(2×2)-O/Ru(0001) (0.25 ML, hcp hollow), C atom (bonded to 2 H, N and C) of intact adsorbed HNEtMe, adsorption density 0.99 nm⁻² by RPBE ΔSCF on r2SCAN+rVV10 geometries (remark: its lab check passed, but had no case like this) -> C 1s core-level binding energy (CLBE, Fermi-level reference, aligned to one measured peak) 285.44 eV
pristine hexagonal La2O3(0001), C atom (in C3H9Si; bonded to 3 H and Si; one of 3 alike) of reacted SiHMe3 (split into C3H9Si (on O) and H (on La)), adsorption density 0.83 nm⁻² by PBEsol ΔSCF on r2SCAN+rVV10 geometries (remark: its lab check passed, but had no case like this; other products may be lower; a little less sure, as it converged slowly) -> C 1s BE (vs. E_vac of the adsorbate-free surface, one-point calibration to experiment) 288.91 eV
ZrO2(-111) (monoclinic, hydroxylated, bridging OH at 4.5 nm⁻²), C atom (bonded to 3 H and O; one of 4 alike) of intact adsorbed Hf(OMe)4, adsorption density 0.75 nm⁻² by PBEsol ΔSCF on r2SCAN+rVV10 geometries (remark: its lab check passed, but had no case like this; a bond of the surface opens) -> C 1s BE (vs. E_vac of the adsorbate-free surface, one-point calibration to experiment) 291.24 eV
Si0.5Ge0.5(100), with OH on each dimer's Si and H on its Ge, on alternate sides of the row, C atom (in C4H10Al; bonded to 3 H and C; one of 2 alike) of reacted AlEt3 (split into C4H11AlO (with OH from the slab, with no bond to the surface) and C2H5 (on Si)), coverage 0.82 per nm² by HSE06 ΔSCF on r2SCAN+rVV10 geometries (remark: its lab check passed, but had no case like this; one random arrangement of the alloy; other products may be lower) -> C 1s BE (vs. E_vac of the adsorbate-free surface, one-point calibration to experiment) 289.41 eV